Relaxed structures from a DFT study of O on P's site at the In core of the 30° Shockley partial in InP (F-43m)

They can include metastable forms and reference structures, such as a clean host or a free molecule. Learned potentials proposed many of the starting structures, and made any amorphous part.

The defect in the dipole's cell (In288OP287, net moment 1 μB), relaxed in r2SCAN:
576
Lattice="22.3452 -20.4671 0.9988 21.172 20.4671 -0.9253 0 0 16.707" pbc="T T T"
P 13.005 9.794 -0.399
In 27.547 7.227 -0.265
P 27.513 9.782 -0.262
In 15.434 10.635 -0.269
In 29.909 10.646 -0.347
P 17.896 6.39 -0.224
P 25.143 6.378 -0.2
In 20.316 7.229 -0.192
P 20.285 9.784 -0.205
In 22.699 10.629 -0.205
P 15.464 13.196 -0.242
P 22.699 13.186 -0.164
In 17.888 14.044 -0.169
In 25.105 14.036 -0.201
P 17.961 16.602 -0.076
P 25.13 16.592 -0.116
In 20.383 17.469 -0.057
In 15.863 0.444 0.036
In 22.947 0.417 0.021
In 30.259 0.531 0.033
P 13.524 -0.478 0.141
In 13.551 -3.033 0.293
In 28.019 -2.972 0.254
P 30.53 -7.213 0.401
In 11.178 -6.565 0.482
In 32.928 -6.257 0.529
P 11.229 -4.049 0.494
P 32.926 -3.659 0.457
P 8.738 -7.279 0.617
In 6.346 -3.005 0.737
In 35.394 -2.919 0.855
P 6.39 -0.441 0.872
In 4.054 0.47 0.993
P 42.944 -0.439 1.099
P 35.476 -0.377 1.238
In 40.546 0.422 1.165
P 4.404 3.005 1.245
In 6.857 3.836 1.305
P 6.92 6.392 1.423
In 35.893 3.854 1.502
P 35.954 6.413 1.548
P 9.975 -0.635 1.631
In 9.359 7.211 1.62
P 11.893 2.923 1.719
P 33.492 3.049 1.663
In 31.145 7.296 1.695
P 31.131 9.841 1.726
In 11.795 10.68 1.67
In 14.304 3.829 1.846
P 14.245 6.385 1.767
P 28.757 6.408 1.824
P 16.653 9.789 1.829
In 26.312 10.627 1.836
O 31.143 -0.013 1.911
In 28.817 3.855 1.877
P 21.526 6.378 1.904
In 16.67 7.231 1.854
In 23.937 7.225 1.891
P 23.904 9.781 1.882
In 19.074 10.635 1.882
P 19.091 13.193 1.922
P 26.306 13.184 1.874
In 21.505 14.045 1.935
P 19.186 2.977 1.955
P 26.427 2.974 1.951
In 21.599 3.823 1.968
P 21.564 16.603 2.027
In 23.975 17.469 1.999
P 24.173 -0.442 2.109
In 12.245 0.412 2.144
In 19.354 0.428 2.135
In 26.566 0.418 2.066
In 21.931 -16.617 2.247
P 16.952 -0.425 2.186
P 19.525 -17.484 2.292
P 22.005 -14.058 2.333
In 24.421 -13.202 2.341
In 21.998 -6.393 2.341
P 21.934 -3.837 2.265
In 17.106 -2.979 2.3
In 24.349 -2.993 2.274
In 33.249 0.552 2.318
In 17.186 -13.206 2.391
P 17.198 -10.648 2.423
P 24.453 -10.641 2.373
In 19.606 -9.798 2.374
In 26.875 -9.785 2.421
P 19.585 -7.24 2.358
P 26.884 -7.221 2.392
In 14.755 -6.402 2.447
P 14.712 -3.845 2.408
P 29.299 -3.769 2.359
In 29.313 -6.342 2.469
In 9.963 -3.101 2.476
In 31.697 -2.699 2.534
P 31.728 -10.681 2.567
In 12.377 -9.816 2.562
P 12.359 -7.266 2.607
P 34.16 -7.213 2.614
In 7.533 -6.435 2.715
In 36.593 -6.39 2.832
P 7.56 -3.883 2.775
In 7.822 0.432 2.802
P 36.65 -3.831 2.922
In 39.092 -3.004 3.014
P 2.965 -0.438 3.1
P 39.297 -0.447 3.215
In 0.573 0.435 3.158
In 36.889 0.381 3.289
P 8.134 2.931 3.377
P 37.085 2.956 3.554
In 10.592 3.728 3.747
P 10.584 6.311 3.731
In 34.773 7.264 3.652
In 32.371 3.979 3.755
P 32.345 6.506 3.779
In 13.001 7.216 3.838
P 13.004 9.789 3.78
In 29.926 10.659 3.829
In 30.201 0.338 3.882
P 30.044 2.93 3.912
In 27.555 7.241 3.919
P 27.524 9.796 3.918
In 15.429 10.642 3.907
P 15.452 13.205 3.933
P 15.528 2.972 3.973
In 17.956 3.819 4.029
In 25.219 3.824 4.031
P 17.888 6.376 3.955
P 25.151 6.381 3.977
In 20.308 7.224 3.988
P 20.286 9.782 3.972
In 22.7 10.634 3.974
P 22.714 13.194 4.013
In 17.877 14.047 4.01
In 25.123 14.052 3.977
P 27.791 -0.46 4.141
P 22.817 2.971 4.063
P 17.939 16.606 4.109
P 25.189 16.614 4.059
In 20.359 17.467 4.122
P 20.589 -0.437 4.211
In 15.665 0.427 4.238
In 22.983 0.42 4.193
P 23.125 -17.474 4.333
In 25.546 -16.611 4.339
In 20.725 -2.989 4.348
In 18.306 -16.631 4.384
P 25.625 -14.054 4.433
In 20.79 -13.21 4.426
P 23.212 -7.241 4.437
In 18.38 -6.395 4.449
P 18.322 -3.84 4.381
P 25.571 -3.844 4.381
In 27.994 -3.005 4.407
P 13.225 -0.433 4.37
P 18.381 -14.068 4.467
In 28.05 -13.206 4.502
P 20.811 -10.649 4.461
P 28.091 -10.645 4.519
In 16.001 -9.802 4.522
In 23.227 -9.799 4.456
P 15.977 -7.249 4.517
In 25.633 -6.4 4.464
In 13.478 -2.985 4.476
P 13.601 -10.66 4.616
In 30.518 -9.792 4.634
P 30.54 -7.22 4.576
P 33.033 -3.78 4.602
In 11.115 -6.358 4.669
In 32.971 -6.343 4.699
P 11.059 -3.766 4.688
P 8.733 -7.255 4.795
In 6.433 -2.998 4.906
In 35.46 -2.993 5.045
P 6.733 -0.437 4.996
In 4.285 0.429 5.134
In 33.498 0.601 5.151
P 42.85 -0.438 5.28
In 40.45 0.427 5.347
P 35.773 -0.465 5.437
P 4.441 2.983 5.41
In 6.88 3.818 5.463
P 6.93 6.38 5.585
In 35.935 3.88 5.658
P 35.967 6.432 5.73
P 33.545 3.074 5.814
In 9.362 7.207 5.789
P 11.841 2.889 5.927
In 31.141 7.283 5.89
P 31.129 9.829 5.905
In 11.8 10.659 5.861
In 14.275 3.797 6.036
In 28.833 3.79 6
P 14.229 6.362 5.951
P 28.766 6.359 5.982
In 16.657 7.219 6.03
P 16.647 9.78 6.002
In 26.31 10.621 6.015
P 31.377 -0.442 6.112
P 19.194 2.975 6.13
P 26.428 2.961 6.116
In 21.606 3.821 6.145
P 21.527 6.376 6.08
In 23.939 7.22 6.066
P 23.902 9.776 6.059
In 19.069 10.629 6.057
P 19.091 13.189 6.092
P 26.298 13.176 6.058
In 21.506 14.046 6.105
In 26.594 0.41 6.238
P 21.57 16.605 6.19
In 23.979 17.479 6.155
P 16.974 -0.435 6.285
P 24.189 -0.443 6.289
In 19.37 0.425 6.273
In 21.91 -16.618 6.424
P 19.498 -17.483 6.465
P 21.993 -14.06 6.509
In 24.408 -13.202 6.518
P 24.442 -10.644 6.548
P 19.583 -7.238 6.542
In 21.996 -6.394 6.522
P 14.712 -3.857 6.534
P 21.932 -3.838 6.45
P 29.258 -3.827 6.531
In 17.105 -2.988 6.456
In 24.346 -2.995 6.454
In 17.198 -13.196 6.569
P 17.2 -10.64 6.607
In 19.609 -9.794 6.555
In 26.866 -9.8 6.599
P 26.864 -7.241 6.566
In 14.759 -6.413 6.603
In 29.289 -6.386 6.643
In 31.694 -2.951 6.586
In 12.106 0.405 6.566
P 31.728 -10.687 6.741
In 12.374 -9.829 6.697
P 12.36 -7.279 6.695
P 34.172 -7.242 6.815
In 7.526 -6.45 6.904
In 9.927 -3.1 6.917
In 36.598 -6.404 7.029
P 7.528 -3.903 6.997
P 36.659 -3.845 7.146
In 39.09 -2.993 7.212
P 2.99 -0.424 7.185
In 7.679 0.448 7.23
In 0.589 0.436 7.267
P 39.271 -0.436 7.444
In 36.872 0.457 7.569
P 8.088 2.967 7.58
P 9.932 -0.627 7.742
P 37.082 3.008 7.747
In 34.759 7.276 7.832
In 10.559 3.746 7.944
In 32.366 3.876 7.928
P 10.573 6.324 7.911
P 32.356 6.435 7.947
In 12.997 7.213 8.022
P 13.008 9.782 7.969
In 29.91 10.636 8.005
P 15.557 2.977 8.147
P 30.002 2.975 8.113
P 17.895 6.389 8.13
In 27.56 7.199 8.082
P 20.283 9.784 8.149
P 27.518 9.76 8.088
In 15.435 10.631 8.087
P 15.468 13.192 8.116
In 30.17 0.424 8.198
P 22.822 2.963 8.241
In 17.972 3.837 8.201
In 25.231 3.808 8.21
P 25.149 6.365 8.151
In 20.314 7.228 8.163
In 22.697 10.629 8.15
P 22.697 13.186 8.191
In 17.89 14.044 8.186
In 25.102 14.037 8.154
P 25.127 16.593 8.238
P 27.779 -0.449 8.343
P 17.966 16.602 8.281
In 20.386 17.471 8.298
P 20.558 -0.431 8.392
In 15.865 0.443 8.392
In 22.97 0.41 8.37
P 23.129 -17.476 8.495
In 25.553 -16.615 8.497
In 20.709 -2.984 8.525
P 13.525 -0.479 8.496
In 18.316 -16.621 8.571
P 18.386 -14.061 8.647
P 25.627 -14.058 8.598
In 20.794 -13.207 8.606
P 20.816 -10.649 8.638
In 23.229 -9.8 8.636
P 23.215 -7.243 8.614
In 18.366 -6.389 8.628
In 25.634 -6.399 8.641
P 18.3 -3.831 8.56
P 25.578 -3.844 8.556
In 13.551 -3.035 8.647
In 28 -2.993 8.589
In 28.056 -13.222 8.669
P 28.09 -10.658 8.694
In 15.984 -9.796 8.701
P 15.957 -7.238 8.698
P 13.574 -10.633 8.794
In 30.517 -9.803 8.81
P 30.529 -7.231 8.754
In 11.178 -6.569 8.835
P 11.228 -4.052 8.847
P 32.974 -3.745 8.755
In 32.949 -6.326 8.86
P 8.738 -7.287 8.97
In 6.344 -3.005 9.091
In 35.415 -2.929 9.213
P 6.387 -0.441 9.225
In 4.05 0.469 9.344
P 42.943 -0.436 9.445
In 40.543 0.425 9.504
P 35.602 -0.392 9.62
P 4.402 3.004 9.598
In 6.855 3.835 9.659
P 6.919 6.391 9.777
In 35.919 3.886 9.863
P 35.967 6.437 9.904
P 9.974 -0.636 9.986
P 33.517 3.118 10.032
In 9.357 7.208 9.975
In 31.151 7.277 10.041
In 11.793 10.677 10.033
P 11.892 2.923 10.074
P 14.244 6.384 10.129
P 31.133 9.825 10.075
In 14.304 3.828 10.203
In 28.836 3.811 10.229
P 28.768 6.374 10.171
In 16.669 7.23 10.21
In 23.942 7.218 10.241
P 16.653 9.787 10.186
P 23.906 9.775 10.232
In 19.073 10.634 10.237
In 26.315 10.621 10.182
P 26.306 13.179 10.224
P 19.191 2.975 10.308
P 26.436 2.963 10.307
In 21.606 3.818 10.32
P 21.529 6.374 10.256
P 19.09 13.193 10.278
In 21.504 14.047 10.289
P 31.249 -0.451 10.356
In 26.592 0.41 10.434
P 21.564 16.605 10.384
In 23.974 17.471 10.354
P 16.962 -0.424 10.54
P 24.19 -0.444 10.469
In 12.244 0.412 10.498
In 19.369 0.426 10.49
P 19.518 -17.483 10.641
In 21.927 -16.62 10.598
P 21.934 -3.837 10.619
In 24.349 -2.995 10.628
P 22.001 -14.062 10.685
In 17.198 -13.193 10.746
In 24.417 -13.211 10.694
P 24.443 -10.652 10.726
In 19.61 -9.793 10.728
P 19.585 -7.237 10.712
P 26.856 -7.249 10.743
In 21.997 -6.392 10.695
P 29.233 -3.841 10.717
In 17.108 -2.979 10.654
In 33.497 0.655 10.7
P 17.201 -10.638 10.777
In 26.864 -9.807 10.773
In 14.755 -6.404 10.8
In 29.279 -6.397 10.821
P 14.713 -3.846 10.762
In 9.963 -3.103 10.829
In 31.65 -2.948 10.774
P 31.726 -10.684 10.923
In 12.376 -9.821 10.915
P 12.359 -7.27 10.96
P 34.159 -7.214 10.98
In 7.533 -6.437 11.066
P 7.559 -3.885 11.128
In 36.595 -6.399 11.191
In 7.82 0.432 11.156
P 36.654 -3.84 11.284
In 39.1 -3.008 11.374
P 2.961 -0.435 11.452
In 0.568 0.436 11.51
P 39.362 -0.459 11.583
In 36.974 0.378 11.684
P 8.133 2.932 11.731
P 37.094 2.961 11.915
In 34.777 7.271 12.012
In 10.591 3.729 12.1
In 32.383 3.99 12.149
P 10.583 6.314 12.087
P 32.347 6.518 12.139
P 13 9.799 12.146
In 12.998 7.223 12.197
In 29.928 10.655 12.175
P 15.53 2.971 12.326
P 30.042 2.97 12.316
P 17.891 6.375 12.308
P 25.157 6.376 12.328
In 20.311 7.222 12.339
In 27.56 7.235 12.257
P 20.288 9.78 12.324
P 27.527 9.792 12.264
In 15.429 10.641 12.264
In 22.703 10.632 12.324
P 15.45 13.203 12.294
In 25.125 14.05 12.327
P 22.824 2.969 12.418
In 17.958 3.818 12.381
In 25.227 3.818 12.388
P 22.715 13.193 12.365
In 17.876 14.044 12.369
P 25.19 16.614 12.412
In 30.147 0.395 12.526
P 17.937 16.602 12.471
In 20.357 17.466 12.481
P 27.756 -0.451 12.567
P 20.605 -0.434 12.569
In 15.668 0.426 12.589
In 23.006 0.418 12.558
P 23.122 -17.473 12.686
In 18.313 -16.628 12.742
In 25.544 -16.611 12.693
P 18.325 -3.837 12.735
P 25.57 -3.844 12.737
In 20.729 -2.987 12.703
P 13.226 -0.433 12.722
P 18.388 -14.064 12.821
P 25.625 -14.054 12.788
In 20.795 -13.208 12.78
P 20.813 -10.647 12.815
In 23.228 -9.799 12.811
P 23.21 -7.241 12.791
In 18.383 -6.392 12.804
In 25.63 -6.4 12.821
In 13.478 -2.985 12.828
In 27.991 -2.996 12.782
In 28.05 -13.206 12.857
P 28.09 -10.644 12.875
In 16.004 -9.797 12.877
P 15.979 -7.244 12.871
P 30.532 -7.219 12.931
P 32.978 -3.714 12.932
P 13.604 -10.653 12.971
In 30.518 -9.791 12.991
In 11.116 -6.359 13.021
In 32.949 -6.3 13.039
P 11.06 -3.766 13.04
P 8.734 -7.257 13.144
In 6.433 -2.998 13.258
P 6.731 -0.437 13.349
In 35.45 -2.971 13.383
In 4.284 0.43 13.488
In 33.589 0.653 13.506
P 42.866 -0.441 13.644
In 40.473 0.428 13.725
P 35.841 -0.471 13.817
P 4.441 2.985 13.764
In 6.88 3.821 13.817
P 6.932 6.384 13.94
In 35.953 3.897 14.023
P 35.98 6.447 14.088
In 9.363 7.214 14.144
P 33.564 3.115 14.209
In 31.141 7.303 14.244
In 11.788 10.701 14.212
P 11.842 2.889 14.28
P 14.231 6.362 14.304
P 28.758 6.401 14.345
P 31.13 9.845 14.259
In 14.275 3.798 14.388
In 28.815 3.844 14.372
P 21.529 6.377 14.431
In 16.659 7.219 14.383
In 23.941 7.222 14.414
P 16.65 9.779 14.356
P 23.904 9.777 14.409
In 19.072 10.628 14.41
In 26.312 10.622 14.361
P 19.093 13.186 14.447
P 26.3 13.177 14.407
P 19.194 2.976 14.482
P 26.427 2.971 14.486
In 21.606 3.822 14.495
In 21.508 14.044 14.458
P 21.572 16.603 14.545
In 23.981 17.478 14.509
P 16.974 -0.435 14.636
In 19.369 0.426 14.622
P 24.198 -0.435 14.674
P 31.491 -0.349 14.654
In 26.604 0.42 14.661
P 19.504 -17.481 14.824
In 21.915 -16.616 14.78
P 21.937 -3.832 14.806
In 17.106 -2.987 14.81
In 24.351 -2.988 14.813
P 21.997 -14.057 14.865
In 17.209 -13.186 14.923
In 24.411 -13.197 14.873
P 24.447 -10.639 14.903
In 19.615 -9.788 14.909
P 19.588 -7.232 14.897
P 26.869 -7.23 14.921
In 22.002 -6.389 14.878
P 14.713 -3.854 14.888
P 29.267 -3.805 14.893
In 12.106 0.405 14.918
P 17.207 -10.632 14.962
In 26.87 -9.791 14.954
P 12.362 -7.273 15.049
In 14.761 -6.409 14.957
In 29.292 -6.367 14.998
In 31.688 -2.885 14.972
P 31.728 -10.677 15.098
In 12.377 -9.822 15.051
P 34.143 -7.185 15.171
In 7.528 -6.45 15.254
P 7.529 -3.903 15.349
In 9.928 -3.1 15.269
In 36.587 -6.396 15.382
P 36.635 -3.84 15.493
P 2.995 -0.426 15.542
In 39.074 -2.993 15.565
In 0.597 0.437 15.631
In 7.679 0.449 15.583
P 39.282 -0.439 15.816
P 8.089 2.968 15.933
In 36.879 0.444 15.956
P 9.932 -0.626 16.095
P 37.092 2.999 16.107
In 34.768 7.29 16.186
In 10.56 3.748 16.296
In 32.372 3.931 16.3
P 10.575 6.327 16.264
P 32.358 6.478 16.308
In 12.996 7.222 16.368
P 15.557 2.977 16.498
P 30.001 3.053 16.48
P 22.814 2.97 16.597
In 17.971 3.838 16.552
In 25.219 3.823 16.567
P 20.543 -0.431 16.747
P 27.872 -0.418 16.75
P 23.134 -17.474 16.852
In 18.321 -16.621 16.931
In 25.556 -16.611 16.852
P 18.3 -3.83 16.914
P 25.594 -3.825 16.913
In 20.708 -2.983 16.879
P 18.39 -14.06 17.002
P 25.631 -14.053 16.953
In 20.797 -13.204 16.962
In 28.059 -13.214 17.024
P 20.821 -10.644 16.993
P 28.094 -10.648 17.049
In 23.235 -9.792 16.992
P 23.226 -7.233 16.969
In 18.368 -6.387 16.982
In 25.646 -6.383 17.001
P 13.579 -10.622 17.149
In 15.989 -9.791 17.055
P 15.959 -7.234 17.052
In 30.519 -9.788 17.167
